Simulation summary

Task: estimate the HSE06 result for an O vacancy with added H near the interface of SiO2 on Si0.75Ge0.25(001) strained to Si (0.4 Å into the amorphous SiO2 from interface 1) (remark: one site in one model; its depth differs with its charge; not checked against measurements).
Answer: binding energy of H relative to an interstitial H 5.4 Å into the amorphous SiO$_{2}$, E$_{F}$ at the Si$_{0.75}$Ge$_{0.25}$ midgap (positive = bound) 1.03 eV and E$_{b}$,H (positive if bound) w.r.t. interstitial H 5.4 Å into amorphous SiO$_{2}$ at E$_{F}$ = E$_{C}$(Si$_{0.75}$Ge$_{0.25}$) 0.72 eV